Within LDA, Fe on the Sc site (Fe_{Sc}) (site 2 of 3) in Al2 In1 N6 Sc3 in P3m1, no. 156 (1/9 substitution) is found to have a net spin magnetic moment per cell of 5 μ_B and a maximum site-projected spin moment of 3.703 μ_B.
A neutral vacant Si site (Vac_{Si}) in orthorhombic silicon diselenide in Ibam, no. 72 (periodic cell with 36 atoms) was studied in PBE+D3(BJ), where its average outward relaxation of the first-neighbor shell around the defect equals -0.396 Å and its largest displacement of a host atom equals 0.746 Å.